Computed values

compound; case; functional; d_TS(Ir-C), breaking bond [Å]; ν_imag of the transition state (magnitude, slab frozen) [cm⁻¹]; net Bader charge on the adsorbate in the activated complex [e]; ΔZPE‡ (forward) [eV]
reaction Ir(MeCp)(chd)* → Ir(chd)* + (MeCp)* on Ir(211) precovered with 5.5 H per nm²; 1.82 nm² cell, chd: 1,3-cyclohexadiene; rev-vdW-DF2; 2.56; 130; -0.22; -0.08